Computed values

1. NbO-type molybdenum mononitride: DFT (r2SCAN) formation energy from the elements -0.44 eV/atom [experimental value: MoN (phase not stated): formation enthalpy -17 kcal/mol, or -0.369 eV/atom]
2. Al1 N1 Ti2 in R3m: DFT (r2SCAN) formation energy from the elements -1.26 eV/atom
3. Ni3Bi2 in P-3m1: r²SCAN+rVV10 formation energy from the elements 0.08 eV/atom
4. CdSi0.25Ge0.75As2 in I-42d, configurationally random alloy: r²SCAN+rVV10 formation energy from the elements -0.15 eV/atom
5. Ho0.508Y0.492N in Fm-3m, configurationally random alloy: DFT (r2SCAN) formation energy from the elements -2.00 eV/atom
6. Fe2 O5 P1 in C2/c: r²SCAN+U formation energy from the elements -2.08 eV/atom
7. PdBi0.5Te0.5 in P6_3/mmc, configurationally random alloy: DFT (r2SCAN) formation energy from the elements -0.34 eV/atom
8. N2 Sb1 U2 in I4/mmm: DFT (r2SCAN) formation energy from the elements -1.49 eV/atom
9. Sc0.25Ti0.75B2 in P6/mmm, configurationally random alloy: DFT (r2SCAN) formation energy from the elements -1.05 eV/atom
10. MgGe0.5Si0.5As2 in I-42d, random alloy: DFT (r2SCAN) formation energy from the elements -0.39 eV/atom
11. O10 Sc2 Se3 in P2_1/c: DFT (r2SCAN) formation energy from the elements -1.84 eV/atom
12. Sr3VMnO7 in I4/mmm, configurationally random alloy: r²SCAN+U formation energy from the elements -2.83 eV/atom